Calculated properties

[r²SCAN+rVV10] a-HfO₂ with an OH site density of 6.7 sites/nm², reaction C3H9Si* + H2O → C3H10OSi + H* at a full inhibitor layer of chlorotrimethylsilane (bound by SiMe3Cl + H* → SiC3H9* + HCl; 2.5 per nm²), 1.19 nm² supercell (remark: this method missed its lab check on layers' densities and losses; one patch of a glass that a learned potential made): E_TS − E_IS, with the adsorbed state as initial state (IS) = 2.12 eV, E_TS relative to the separated reactants = 1.11 eV, reaction energy from the separated reactants to the adsorbed products = -0.37 eV, E(separated products) − E(separated reactants) = 0.43 eV, energy cost of desorbing the volatile by-product = 0.80 eV
[r²SCAN+rVV10] hydroxylated α-cristobalite SiO₂(101) (single silanols, 4.9 OH/nm²), surface O atom (bonded to Si, and to Si of the adsorbate; level with the adsorbate-free surface's top heavy atom) beside the adsorbed product of the step O-SiMe2(NMe2)* + H → O-SiMe(NMe2)(CH2)* + H2 (earlier: SiMe2(NMe2)2 binds at O-H and loses NMe2 as HNMe2), at a coverage of 0.61/nm² (remark: the product may have lower forms): bond length d(O-Si) = 1.61 Å, r(O_surf–Si_ads) = 1.64 Å